Within SevenNet-l3i5 (machine-learned potential), boron on the germanium site (B_Ge) (site 4 of 6) in Ge11Sn (C2) (1 out of 22) is found to have an energy of substitution of 1.2 eV. A (11-20) surface slab of FeO2Pt (with a thickness of about 8 Å, orientation given in the ordered crystal's own axes) was studied in BEEF-vdW, where its work function φ equals 4.8 eV. BaCaCuO3 (C2/m) was studied in r²SCAN, where its E_form equals -2.3 eV per atom. The (100) surface of CsPO2H2 (Pnma) (12.7 Å film) was studied in v2-sregTM, where its ionisation energy equals 5.7 eV. Within r²SCAN+rVV10, the (100) surface plane of Co2PtW (I-4m2) (7.3 Å thick film) (remark: doubtful: it includes the strain energy of another functional's geometry) is found to have a surface energy of 3.3 J m⁻². A neutral oxygen interstitial (O_i) in N4Ta3V (P-6m2) (supercell size: 32 atoms) was studied in HSE, where its calculated ε(lowest unoccupied) − ε(highest occupied) equals 0.030 eV. A neutral Ca interstitial in Ca3La2 (R-3m) (35-atom cell) was studied in HSE12s, where its DOS within ~0.4 eV of EF equals 1.090 states/eV per atom. KAuO2 (potassium aurate) (Cmcm) was studied in r²SCAN, where its lattice parameter along the a axis equals 4.232 Å, its cell parameter along the b axis equals 11.99 Å and its cell length c equals 6.009 Å. Within r²SCAN, Cr substituting for Mo (site 2 of 2) in Mo2Ru3Co3 (P-6m2) (1 in 6) is found to have a lattice parameter along the a axis of 5.290 Å, a cell length c of 4.149 Å, an average distance from the dopant site to its 12 nearest neighbors of 2.599 Å and a change in average atomic volume of -1.228 %. Within PET-OMat-S+D3(BJ) (machine-learned potential), Li3TaNb2Co3Al3 (Imm2) is found to have a bulk modulus K of 156 GPa. Within HSEsol, Al3FeZr2 (P63/mmc) (remark: not the ground state) is found to have a DOS within ~0.4 eV of EF of 0.560 states/eV per atom, a DOS spin polarization near EF of 5.06 % and a highest spin magnetic moment among all atomic sites of 2.938 μ_B. Within HSE, the (110) surface plane of AgMg2Y3 (P4/mmm) (5.2 Å thick film) is found to have a calculated band gap of 0.0 eV. Antimony on the selenium site (Sb_Se) (site 3 of 3) in PtSSe3Ta (P3m1) (1 out of 12) was studied in rev-vdW-DF2, where its DOS within ~0.4 eV of EF equals 0.474 states/eV per atom. The (010) surface plane of Ba2FN2 (C2/c) (6.2 Å thick film) was studied in r²SCAN+SOC, where its work function φ equals 1.5 eV. The (110) surface plane of alpha-cerium dicarbide (13.1 Å thick film) was studied in MS1 (remark: doubtful: it includes the strain energy of another functional's geometry), where its surface energy equals 0.7 J m⁻². Within LDA, the (110) surface of Ti4FeZn (P4/mmm) (6.2 Å film) (remark: doubtful: it includes the strain energy of another functional's geometry) is found to have a surface energy of 2.5 J m⁻². The (100) surface of Ag4Cu (Cmcm) (7.9 Å film) was studied in r²SCAN, where its work function φ equals 4.1 eV. The (100) surface plane of GaI5Na4 (C2/m) (13.1 Å thick film) was studied in N12, where its electron affinity χ equals 2.0 eV. Within r²SCAN+D3(BJ), a neutral gallium vacancy (V_Ga) in GaN4Sc3 (C2/m) (supercell size: 32 atoms) (remark: doubtful: the moment doesn't fit the electron count, so bands are partly filled on this k-mesh) is found to have a total magnetic moment per cell of 1.427 μ_B and a highest spin magnetic moment among all atomic sites of 0.205 μ_B. Within TM, the (11-20) surface plane of AgAlSe2 (silver aluminum selenide) (R-3m) (3.7 Å thick film) is found to have an electron affinity χ of 3.6 eV. The (100) surface plane of Ga2Sc3Zn7 (C2/m) (8.5 Å thick film) was studied in r²SCAN, where its mean nearest-neighbour (NN) spacing equals 2.602 Å, its film thickness (nucleus to nucleus) equals 6.912 Å and its shortest interatomic distance equals 2.424 Å. A neutral tin vacancy (V_Sn) (site 2 of 2) in Ag12InSn3 (P4/mmm) (supercell size: 32 atoms) was studied in GGA-PBEsol (remark: doubtful), where its DOS within ~0.4 eV of EF equals 0.319 states/eV per atom. Within r²SCAN, the (100) surface plane of CeOsSi3 (I4mm) (10.4 Å thick film) is found to have a DOS within ~0.2 eV of EF of 0.930 states/eV per atom. Within r²SCAN, NiAs-type IrSn is found to have a calculated band gap of 0.0 eV.